1. AlN(10-10), with one NH2 on each top Al and one H on each top N, surface N atom (bonded to 3 Al, and to Hf of the adsorbate; 1.8 Å below the adsorbate-free surface's top heavy atom) beside the adsorbed product of the step N-H* + N-Hf(NH2)3* → (N)2Hf(NH2)2* + NH3 (earlier: HfCl4 binds at N-H and loses Cl as HCl, then NH3 replaces the grafted group's Cl with NH2, releasing HCl (three times)), coverage 1.08 per nm²: r2SCAN on r2SCAN+rVV10 geometries (remark: the product may have lower forms) ground-state QTAIM charge of N -2.26 e, Bader charge of N with the core hole (hole charge included) -1.70 e
2. alpha-gallium(III) nitride, V(Ga)-B(Ga) pair, net charge -3 e: r²SCAN N Bader charge (one atom, 3.5 Å from the defect center) -1.59 e, avg. Bader charge (3 Ga sites, 4.1 Å from defect center) 1.59 e, avg. Bader charge (2 Ga sites, 4.2 Å from defect center) 1.60 e
3. (101)-oriented α-cristobalite SiO2 with a single-silanol surface concentration of 4.9 × 10¹⁴ cm⁻², N atom (in C4H12NSi; bonded to 2 C and Si; accepting an H bond from O) of the adsorbed product of the step O-H* + SiMe2(NMe2)2 → O-SiMe2(NMe2)* + HNMe2, adsorbed at a surface density of 0.61 × 10¹⁴ per cm²: r2SCAN on r2SCAN+rVV10 geometries (remark: the product may have lower forms) ground-state QTAIM charge of N -1.51 e, Bader charge of N with the core hole (hole charge included) -1.31 e, change in adsorbate Bader electron population from the ground state to the core-hole state (overestimates electron transfer) 0.13
4. beta-Si3N4 in P63/m, Au on Si's site, charge -1, atom: N with 2 Si at 1.67 to 1.69 Å and 1 Au at 1.97 Å, 2.0 Å from the defect: r²SCAN (remark: the ground state's spin is unsure) N Bader charge q (ground state) -1.88 e, defect-induced change in the Bader charge on nitrogen 0.43 e
5. bare α-Al2O3(0001), N atom (bonded to 2 C and Zr, and to Al of the surface; one of 3 alike) of intact adsorbed Zr(NEtMe)4, coverage 0.73 per nm²: r2SCAN on r2SCAN+rVV10 geometries ground-state QTAIM charge of N -1.42 e, Bader charge of N with the core hole (hole charge included) -1.28 e, change in adsorbate Bader electron population from the ground state to the core-hole state (overestimates electron transfer) 0.16, full span of initial-state N 1s XPS shifts within the set of like atoms (highest − lowest) 0.07 eV